First-principles data

HfTiTaN3 in P3m1 by SevenNet-l3i5 (machine-learned potential) => lowest optical phonon at the zone centre (negative if imaginary) 79.78 cm⁻¹
ordered Mg0.5Zn0.5O in Cmmm, +0.8% isotropic strain within the (001) plane by r2SCAN => volume 12 Å³/atom
TiWMoAl in F-43m by r2SCAN => density of states within about 0.2 eV of the Fermi level 1.001 states/eV per atom, mean Fermi velocity 2.533 10⁵ m/s
InAlPBi in R3m by MACE-MPA-0 (machine-learned potential) => bulk modulus 53 GPa
LiNbNCl in P-6m2, under an applied pressure of 12 GPa by revTPSS => density of states within about 0.2 eV of the Fermi level 0.481 states/eV per atom
TiSi2O6 in C222, under an applied pressure of 3 GPa by GLLB-SC => computed smallest direct gap 7.033 eV
Mo6PbSn in Pm-3 by WC => density of states within about 0.2 eV of the Fermi level 0.623 states/eV per atom
B20 nickel monosilicide by PBE => lattice constant a 4.518 Å, density 6.249 g/cm³, mean distance to the nearest neighbour 2.365 Å, shortest distance from Ni to another atom 2.365 Å [experimental value: NiSi (B31 (MnP type), Pnma): density 5.86 g/cm³]
ordered TlGaSe0.5Te1.5 in Fmm2, uniaxially strained by -0.75% along [100] by MACE-MPA-0 (machine-learned potential) => volume 32 Å³/atom
Ti2CN in P4/mmm, +0.5% biaxial strain in the (100) plane by PET-OMat-S (machine-learned potential) => volume 10 Å³/atom
Y2AlN3 in I4/mmm by PBEsol => elastic constant C33 321.0 GPa, elastic constant C44 123.2 GPa
ZrWO5 in Pmn21 by PBEsol => formation energy -2.7 eV/atom
Ti2Sn2S5Te3 in Pm, -1.2% biaxial strain in the (001) plane by PBE+D3(BJ) => lattice constant a 6.412 Å, lattice constant b 3.579 Å, lattice constant c 12.23 Å, density 5.184 g/cm³, mean distance to the nearest neighbour 2.547 Å, shortest distance from Ti to its first shell of neighbours 2.360 Å
sphalerite-type cadmium telluride, +1% isotropic strain within the (111) plane by r2SCAN => energy relative to the unstrained cell 1.340 meV/atom, mean in-plane stress, positive in tension 0.707 GPa
gallium phosphide in F-43m, in the InP lattice by PBEsol => shear modulus (Hill average) 37.06 GPa, Young's modulus (Hill average) 75.15 GPa, elastic constant C11 68.14 GPa, elastic constant C12 4.59 GPa, elastic constant C44 41.06 GPa, Poisson's ratio (Hill average) 0.014 [experimental value: unstrained GaP (zincblende, F-43m): shear modulus 58 GPa (isotropic polycrystal average), Young's modulus 142.9 GPa (isotropic polycrystal average), Poisson's ratio 0.307]
fcc Ir in Fm-3m by PBEsol => density of states within about 0.2 eV of the Fermi level 0.911 states/eV per atom, mean Fermi velocity 7.894 10⁵ m/s, shear modulus (Hill average) 241.7 GPa, Young's modulus (Hill average) 601.0 GPa, elastic constant C11 647.5 GPa, elastic constant C12 261.4 GPa [experimental value: shear modulus 209.6 GPa (polycrystal, 293 K), Young's modulus 520 GPa (fcc), C11 580 GPa (fcc, 298 K), C12 242 GPa (fcc, 298 K)]